First-principles data

## F_i in amorphous InGaZnO₄ with a low mass density of 5.53 g/cm³
hybrid DFT (HSE06) results
remark: a learned potential made the glass; not checked against measurements; a lower hop is often missed; one hop doesn't show how mobile it is
σ(E_a) over sites, lowest single hop of F, q = -1: 0.46 eV

## an O vacancy holding one H in amorphous In-Ga-Sn oxide (In:Ga:Sn = 4:1:1)
HISS results
remark: a learned potential made the glass; not checked against measurements; in r2SCAN it would probably ionise first at some sites
site-to-site spread (SD) of the lowest single-jump barrier, metal-site H to OH, q = +1: 0.31 eV
σ(E_a,min) over sites for a single metal-to-metal H hop, q = +1: 0.58 eV

## H interstitial in 3:1:2 (In:Al:Zn) amorphous In-Al-Zn oxide
hybrid DFT (HSE06) results
remark: a learned potential made the glass; not checked against measurements; in r2SCAN it would probably ionise first at some sites
σ(E_a,min) over sites for a single metal-to-metal H hop, q = -1: 0.39 eV

## amorphous indium tin oxide (In:Sn = 5:1 in atomic ratio) with interstitial hydrogen
HISS results
remark: a learned potential made the glass; not checked against measurements; in r2SCAN it would probably ionise first at most sites; a larger cell would probably lower r2SCAN's barrier at some sites
σ(E_a,min) over sites for a single metal-to-metal H hop, q = -1: 0.51 eV

## O interstitial in 1:4:1 (In:Ga:Zn) amorphous In-Ga-Zn oxide
DD-PBE0 results
remark: a learned potential made the glass; not checked against measurements; it may sooner change its charge at most sites; a lower hop is often missed
standard deviation over sites of the lowest single-hop barrier (charge 0, the O-O bond passes to another pair of O): 0.27 eV